Calculated properties

Compound, Symmetry, Functional, Result
YCu8Ga4, "I4/mmm, No. 139", r²SCAN, EFG tensor eigenvalue Vzz for Ga -3.60 ×10²¹ V/m²; asymmetry parameter of the electric field gradient at Ga 0.44; magnitude of the Ga quadrupole coupling constant 14.9 MHz; highest-frequency Ga NQR line 7.68 MHz
SrCu5Ga7, "Imm2, No. 44", r²SCAN, EFG tensor eigenvalue Vzz for Sr 1.33 ×10²¹ V/m²; asymmetry parameter of the electric field gradient at Sr 0.98; magnitude of the Sr quadrupole coupling constant 9.80 MHz; highest-frequency Sr NQR line 1.50 MHz
CsHgAsSe3, "P2_1/c, No. 14", r2SCAN+rVV10, EFG tensor eigenvalue Vzz for Cs 5.40 ×10²¹ V/m²; asymmetry parameter of the electric field gradient at Cs 0.95; magnitude of the Cs quadrupole coupling constant 0.448 MHz; highest-frequency Cs NQR line 0.087 MHz; EFG tensor eigenvalue Vzz for As -15.9 ×10²¹ V/m²; asymmetry parameter of the electric field gradient at As 0.10
TlAlO2, R32, r²SCAN, EFG tensor eigenvalue Vzz for Tl -3.50 ×10²¹ V/m²; asymmetry parameter of the electric field gradient at Tl 0.00; EFG tensor eigenvalue Vzz for Al -0.17 ×10²¹ V/m²; asymmetry parameter of the electric field gradient at Al 0.00; magnitude of the Al quadrupole coupling constant 0.601 MHz; highest-frequency Al NQR line 0.180 MHz
Cs2Np3O8(SeO3)2, "P-1, No. 2", r2SCAN+U, EFG tensor eigenvalue Vzz for Cs -6.62 ×10²¹ V/m²; asymmetry parameter of the electric field gradient at Cs 0.66; magnitude of the Cs quadrupole coupling constant 0.549 MHz; highest-frequency Cs NQR line 0.112 MHz; EFG tensor eigenvalue Vzz for Se -35.4 ×10²¹ V/m²; asymmetry parameter of the electric field gradient at Se 0.11
Y11Zn4Al9, "Cmmm, No. 65", r²SCAN, EFG tensor eigenvalue Vzz for Zn -0.58 ×10²¹ V/m²; asymmetry parameter of the electric field gradient at Zn 0.95; magnitude of the Zn quadrupole coupling constant 1.72 MHz; highest-frequency Zn NQR line 0.459 MHz
GdOS, Cmce, r²SCAN, EFG tensor eigenvalue Vzz for Gd 12.0 ×10²¹ V/m²; asymmetry parameter of the electric field gradient at Gd 0.54; magnitude of the Gd quadrupole coupling constant 367 MHz; highest-frequency Gd NQR line 192 MHz; EFG tensor eigenvalue Vzz for O 0.94 ×10²¹ V/m²; asymmetry parameter of the electric field gradient at O 0.83
SrVTeO6, "P312, No. 149", r²SCAN, EFG tensor eigenvalue Vzz for Sr -2.70 ×10²¹ V/m²; asymmetry parameter of the electric field gradient at Sr 0.04; magnitude of the Sr quadrupole coupling constant 19.9 MHz; highest-frequency Sr NQR line 3.32 MHz; EFG tensor eigenvalue Vzz for V -9.86 ×10²¹ V/m²; asymmetry parameter of the electric field gradient at V 0.21
VPtAl2, P4/mmm, r²SCAN, EFG tensor eigenvalue Vzz for V 1.19 ×10²¹ V/m²; asymmetry parameter of the electric field gradient at V 0.00; magnitude of the V quadrupole coupling constant 1.49 MHz; highest-frequency V NQR line 0.320 MHz; EFG tensor eigenvalue Vzz for Al 0.75 ×10²¹ V/m²; asymmetry parameter of the electric field gradient at Al 0.30
Co7Ni2, "P-31m, No. 162", r²SCAN, EFG tensor eigenvalue Vzz for Ni -0.27 ×10²¹ V/m²; asymmetry parameter of the electric field gradient at Ni 0.00; magnitude of the Ni quadrupole coupling constant 1.06 MHz; highest-frequency Ni NQR line 0.531 MHz
SrCo2SbN, "Cmcm, No. 63", r²SCAN, EFG tensor eigenvalue Vzz for N -2.20 ×10²¹ V/m²; asymmetry parameter of the electric field gradient at N 0.37; magnitude of the N quadrupole coupling constant 1.09 MHz; highest-frequency N NQR line 0.916 MHz
BaRhSi3, I4mm, r²SCAN, EFG tensor eigenvalue Vzz for Ba 2.70 ×10²¹ V/m²; asymmetry parameter of the electric field gradient at Ba 0.00; magnitude of the Ba quadrupole coupling constant 15.4 MHz; highest-frequency Ba NQR line 7.70 MHz; EFG tensor eigenvalue Vzz for Rh -2.06 ×10²¹ V/m²; asymmetry parameter of the electric field gradient at Rh 0.00
Cu7AgAu4, C2/m, r²SCAN, EFG tensor eigenvalue Vzz for Ag 4.45 ×10²¹ V/m²; asymmetry parameter of the electric field gradient at Ag 0.41
La4CoAu, "C2/c, No. 15", r²SCAN, EFG tensor eigenvalue Vzz for Co -9.92 ×10²¹ V/m²; asymmetry parameter of the electric field gradient at Co 0.28; magnitude of the Co quadrupole coupling constant 101 MHz; highest-frequency Co NQR line 21.4 MHz
LaNi2Si2, "I4/mmm, No. 139", r²SCAN, EFG tensor eigenvalue Vzz for La -1.56 ×10²¹ V/m²; asymmetry parameter of the electric field gradient at La 0.00; magnitude of the La quadrupole coupling constant 7.76 MHz; highest-frequency La NQR line 1.66 MHz; EFG tensor eigenvalue Vzz for Ni 0.33 ×10²¹ V/m²; asymmetry parameter of the electric field gradient at Ni 0.00
CuInTi4Se8, "R3m, No. 160", r²SCAN, EFG tensor eigenvalue Vzz for Cu 0.39 ×10²¹ V/m²; asymmetry parameter of the electric field gradient at Cu 0.00; magnitude of the Cu quadrupole coupling constant 2.09 MHz; highest-frequency Cu NQR line 1.05 MHz; EFG tensor eigenvalue Vzz for In -4.02 ×10²¹ V/m²; asymmetry parameter of the electric field gradient at In 0.00
Ag6Au2Al, "C2/m, No. 12", r²SCAN, EFG tensor eigenvalue Vzz for Al 2.01 ×10²¹ V/m²; asymmetry parameter of the electric field gradient at Al 0.52; magnitude of the Al quadrupole coupling constant 7.11 MHz; highest-frequency Al NQR line 2.03 MHz
Au6Zn8In, "R-3, No. 148", r²SCAN, EFG tensor eigenvalue Vzz for In 17.6 ×10²¹ V/m²; asymmetry parameter of the electric field gradient at In 0.00; magnitude of the In quadrupole coupling constant 328 MHz; highest-frequency In NQR line 54.6 MHz
YSc2PtGa3Ge2, "Amm2, No. 38", r²SCAN, EFG tensor eigenvalue Vzz for Ge -10.8 ×10²¹ V/m²; asymmetry parameter of the electric field gradient at Ge 0.06; magnitude of the Ge quadrupole coupling constant 51.2 MHz; highest-frequency Ge NQR line 8.53 MHz
K2CuCl4·2H2O, P42/mnm, r2SCAN+U, EFG tensor eigenvalue Vzz for H 3.43 ×10²¹ V/m²; asymmetry parameter of the electric field gradient at H 0.15; magnitude of the H quadrupole coupling constant 0.237 MHz; highest-frequency H NQR line 0.186 MHz
Ti4Zn3Sn, "Pmma, No. 51", r²SCAN, EFG tensor eigenvalue Vzz for Sn -13.4 ×10²¹ V/m²; asymmetry parameter of the electric field gradient at Sn 0.43
Cs3LiU2S6, "C2/m, No. 12", r2SCAN+rVV10, EFG tensor eigenvalue Vzz for Li 0.04 ×10²¹ V/m²
LaOS, "Cmce, No. 64", r²SCAN, EFG tensor eigenvalue Vzz for La 7.06 ×10²¹ V/m²; asymmetry parameter of the electric field gradient at La 0.46; magnitude of the La quadrupole coupling constant 35.2 MHz; highest-frequency La NQR line 7.37 MHz; EFG tensor eigenvalue Vzz for O 0.85 ×10²¹ V/m²; asymmetry parameter of the electric field gradient at O 0.47
ScCrRh14, "P4/mmm, No. 123", r²SCAN, EFG tensor eigenvalue Vzz for Sc -0.17 ×10²¹ V/m²; asymmetry parameter of the electric field gradient at Sc 0.00; magnitude of the Sc quadrupole coupling constant 0.889 MHz; highest-frequency Sc NQR line 0.190 MHz
KLi2Tl3I6, "C2/m, No. 12", r2SCAN+rVV10, EFG tensor eigenvalue Vzz for K 0.93 ×10²¹ V/m²; asymmetry parameter of the electric field gradient at K 0.80; magnitude of the K quadrupole coupling constant 1.36 MHz; highest-frequency K NQR line 0.750 MHz; EFG tensor eigenvalue Vzz for Li -0.057 ×10²¹ V/m²; asymmetry parameter of the electric field gradient at Li 0.26
Sr2TiSnO6, "C2/m, No. 12", r²SCAN, EFG tensor eigenvalue Vzz for Sr -2.54 ×10²¹ V/m²; asymmetry parameter of the electric field gradient at Sr 0.47; magnitude of the Sr quadrupole coupling constant 18.7 MHz; highest-frequency Sr NQR line 3.06 MHz; EFG tensor eigenvalue Vzz for Ti 0.34 ×10²¹ V/m²; asymmetry parameter of the electric field gradient at Ti 0.27
Rb2CoPd2S4, "Fmmm, No. 69", r2SCAN+rVV10, EFG tensor eigenvalue Vzz for Rb -3.06 ×10²¹ V/m²; asymmetry parameter of the electric field gradient at Rb 0.33; magnitude of the Rb quadrupole coupling constant 9.88 MHz; highest-frequency Rb NQR line 5.03 MHz; EFG tensor eigenvalue Vzz for Co -12.6 ×10²¹ V/m²; asymmetry parameter of the electric field gradient at Co 0.55
Ca2Pd6Bi, "C2/m, No. 12", r²SCAN, EFG tensor eigenvalue Vzz for Ca 1.13 ×10²¹ V/m²; asymmetry parameter of the electric field gradient at Ca 0.10; magnitude of the Ca quadrupole coupling constant 1.12 MHz; highest-frequency Ca NQR line 0.239 MHz; EFG tensor eigenvalue Vzz for Bi -27.1 ×10²¹ V/m²; asymmetry parameter of the electric field gradient at Bi 0.42
Nb6GaGe, "Pm-3, No. 200", r²SCAN, EFG tensor eigenvalue Vzz for Nb 10.4 ×10²¹ V/m²; asymmetry parameter of the electric field gradient at Nb 0.01; magnitude of the Nb quadrupole coupling constant 80.6 MHz; highest-frequency Nb NQR line 13.4 MHz; EFG tensor eigenvalue Vzz for Ga 0.00 ×10²¹ V/m²; EFG tensor eigenvalue Vzz for Ge 0.00 ×10²¹ V/m²
CsYGe2Cl8, P-1, r2SCAN+rVV10, EFG tensor eigenvalue Vzz for Cs 6.38 ×10²¹ V/m²; asymmetry parameter of the electric field gradient at Cs 0.72; magnitude of the Cs quadrupole coupling constant 0.529 MHz; highest-frequency Cs NQR line 0.107 MHz; EFG tensor eigenvalue Vzz for Y 6.73 ×10²¹ V/m²; asymmetry parameter of the electric field gradient at Y 0.96
KRhP4O12, C2/m, r²SCAN, EFG tensor eigenvalue Vzz for K 1.54 ×10²¹ V/m²; asymmetry parameter of the electric field gradient at K 0.96; magnitude of the K quadrupole coupling constant 2.24 MHz; highest-frequency K NQR line 1.28 MHz; EFG tensor eigenvalue Vzz for Rh 3.58 ×10²¹ V/m²; asymmetry parameter of the electric field gradient at Rh 0.21
Tl3BeCl5, "I4/mcm, No. 140", r2SCAN+rVV10, EFG tensor eigenvalue Vzz for Be -0.014 ×10²¹ V/m²; asymmetry parameter of the electric field gradient at Be 0.00; magnitude of the Be quadrupole coupling constant 0.018 MHz; highest-frequency Be NQR line 0.009 MHz